Crystal & Space group & Functional & Calculated band gap [eV] \\
\hline
YCu2As2O4Se2 & C2/m & r²SCAN & 0.00 \\